{"formula": "LuAsO4", "sg": "I41/amd", "case": "neutral As vacancy, 48-atom cell", "xc": "DFT-PBE", "total spin magnetic moment of the cell [Bohr magnetons]": 1, "maximum atom-resolved spin moment [Bohr magnetons]": 0.356}
{"formula": "Pb3SnO4", "sg": "Pmm2, orthorhombic", "case": "2D sheet, 2-layer slab", "xc": "DFT-PBE", "remark": "doubtful", "E_vac − E_VBM [eV]": 4.71}
{"formula": "MgYTl", "sg": "P-62m, hexagonal", "xc": "DFT (LDA)", "remark": "doubtful", "density of states within about 0.2 eV of the Fermi energy [states/eV per atom]": 0.196}
{"formula": "CsCdBr3", "sg": "P6_3/mmc, hexagonal", "case": "Sb_Cd center, 1 of 6 replaced", "xc": "DFT-r2SCAN", "ΔE_sub [eV]": 3.12}